Calculated properties

At the r2SCAN-D4//ωB97X-D3(BJ) level, the gas-phase addition reaction between MoO₂(acac)2 and N₂H₄ that gives MoO(NH₂NH)(acac)2(OH) (acac: acetylacetonate) (remark: not checked against measurements; part of the path wasn't followed, so the barrier may be higher) shows an enthalpy of activation at 298 K (singlet pathway, from separated reactants) of 77.3 kJ mol⁻¹.
At the r2SCAN-D4//ωB97X-D3(BJ) level, the gas-phase abstraction Ga(CH3)3 + F → Ga(CH2)(CH3)2 + HF (remark: the same calculation in ωB97M-V missed its lab check on activation energies; the saddle lies below the separated products) shows a ΔH‡(298 K) relative to separated reactants on the doublet surface of -186.0 kJ mol⁻¹.
At the PW6B95-D3(BJ)//ωB97X-D3(BJ) level, the gas-phase protolysis MoH2Cp2 + HBr → MoHCp2Br + H2 (remark: the same calculation in ωB97M-V missed its lab check on activation energies) shows an enthalpy of activation at 298 K (singlet pathway, from separated reactants) of 70.7 kJ mol⁻¹.
According to r2SCAN-D4//ωB97X-D3(BJ), the gas-phase protolysis Si(CH3)(N(CH3)2)(NH2)2 + NH3 → Si(N(CH3)2)(NH2)3 + CH4 (remark: the same calculation in ωB97M-V missed its lab check on activation energies) has an enthalpy of activation at 298 K (singlet pathway, from separated reactants) of 167.1 kJ mol⁻¹.
At the r2SCAN-D4//ωB97X-D3(BJ) level, the gas-phase protolysis PtCl2(CO)2 + CH3CH2OH → Pt(CH3CH2O)Cl(CO)2 + HCl (remark: the same calculation in ωB97M-V missed its lab check on activation energies) shows an enthalpy of activation at 298 K (singlet pathway, from separated reactants) of 93.1 kJ mol⁻¹.
At the PBE0-D3(BJ)//ωB97X-D3(BJ) level, the gas-phase protolysis Rh(C2H4)2(acac) + PH3 → Rh(C2H4)2(PH2) + Hacac (Hacac: acetylacetone (enol), acac: acetylacetonate) (remark: the same calculation in ωB97M-V missed its lab check on activation energies; the saddle lies below the separated products) shows an enthalpy of activation at 298 K (singlet pathway, from separated reactants) of 58.1 kJ mol⁻¹.
At the CCSD(T)//ωB97X-D3(BJ) level, the gas-phase reaction CpIn + HBr → InBr + C5H6 (remark: the same calculation in ωB97M-V missed its lab check on activation energies; its basis overbinds saddles with such heavy atoms, so the barrier is probably too low) shows an enthalpy of activation at 298 K (singlet pathway, from separated reactants) of 38.4 kJ mol⁻¹.
At the ωB97M-V//ωB97X-D3(BJ) level, the gas-phase formation of W(NH₂)₄Br and HBr from W(NH₂)₃Br₂ and NH₃ by protonolysis (remark: this method missed its lab check on activation energies; the saddle lies below the separated products; strong spin-orbit coupling is left out) shows a ΔH‡(298 K) relative to separated reactants on the doublet surface of 39.9 kJ mol⁻¹.